DFT results

Within scalar-relativistic LDA, an isolated pair of neutral Fe and Rh atoms (lowest electronic state found, relative to the separate atoms) (remark: not checked against measurements) is found to have a pair potential V(r) at r = 2 Å of -5.111 eV. Within PBEsol ΔSCF on r2SCAN+rVV10 geometries, a surface O atom (bonded to 3 Mo, and to Hf of the adsorbate; 0.2 Å above the adsorbate-free surface's top heavy atom; one of 2 alike) beside reacted HfCp2Me2 (split into C11H13Hf (on O) and CH3 (on Mo)) on Mo(110) surface with a 1/2 ML (2×1) oxygen overlayer in threefold sites (adsorbate coverage of 0.89 per nm²) (remark: its lab check passed, but had no case like this; other products may be lower) is found to have an O 1s core-electron binding energy (CEBE) from E_F on a scale anchored to one measured line of 530.80 eV. Within r2SCAN, interstitial hydrogen in amorphous InGaZnO4 quenched at 270 K/ps (structure 7, 168 atoms per cell, E_F = E_C, μ = ½E(H2)) (remark: a learned potential made the glass; not checked against measurements; includes a lasting rearrangement of the glass) is found to have a formation energy of a hydroxyl with two nearby trapped electrons at the most stable site in charge state -1 of 0.53 eV. Within HISS, the Sn(Si)-V(O) complex in alpha-quartz SiO2 (M_tot = 1 μ_B at q = -1, M_tot = 0 μ_B at q = -2) (remark: the same atoms are lower as another defect; such values missed their lab check) is found to have a 0 K emission peak width (FWHM) for capture of a VBM hole by the -2 charge state of 0.59 eV.